First-principles data

At the r2SCAN+rVV10 with HSE06 band edges level, Pnma NaMgF3(001) on P42/mnm MgF2(100) shows a valence offset (film less substrate) of -0.0811 eV and a conduction offset (film less substrate) of -0.103 eV.
According to r2SCAN+rVV10, the Fm$\bar{3}$m Au(111)/Fd$\bar{3}$m ZnRh$_2$O$_4$(111) interface (remark: this method failed a lab check: work of separation) has a work of separation of 1.82 J/m².
At the r2SCAN+rVV10 level, the R$\bar{3}$m Bi$_4$Te$_3$(10$\bar{1}$4)/R$\bar{3}$m Bi$_2$Te$_2$Se(0001) interface shows a work of separation of 0.288 J/m², a shortest distance across of 3.51 Å and an interface dipole of -0.194 eV.
According to r2SCAN, silver containing dissolved arsenic at 800 kelvin has a free energy of segregation to grain boundaries of -0.157 eV, a segregation energy at the deepest site of -0.535 eV and a volume added per dissolved atom of 1.90 Å³.
According to r2SCAN, Sc$_2$TeO$_6$ (space group P321) has an energy of formation of -2.70 eV per atom.
According to r2SCAN+rVV10, Cu(001) on In2O3(110) (bixbyite structure) (remark: this method failed a lab check: a work of adhesion's change between two substrates) has a work of separation of 1.67 J/m², a work of adhesion (at most twice the metal's surface energy) of 1.67 J/m² and a contact angle of 100 degrees.
According to r2SCAN+rVV10 with HSE06 band edges, a film of Fm$\bar{3}$m Cu(111) on P6$_3$/mmc GaSe(0001), fit 2 (remark: this method failed a lab check: a barrier's change between two metals on one substrate) has an electron barrier of 0.434 eV and a hole barrier of 1.36 eV. Experimentally, Cu on GaSe has a Schottky barrier for holes of 0.68 eV (single crystal, internal photoemission).
According to r2SCAN, SrZn$_2$O$_3$ (space group Cmc2$_1$) has an electronic permittivity by r2SCAN of 3.77.